{"formula": "two-dimensional NbOBr₂ monolayer with the NbOI₂-type lattice", "case": "at +2% strain along the metal-oxygen chain axis with the other axis held, in a form with the cell's two metals shifted opposite ways, on the polar form's lattice", "xc": "DFT (LDA)", "remark": "not checked against measurements", "total energy with respect to the polar structure [meV per 8-atom cell]": 8.09}